Computed values

When Al substituting for Zn in MgCdZn2Te4 (space group Amm2) (1 in 8) is calculated with r2SCAN (remark: doubtful), the substitution energy is 1.3 eV.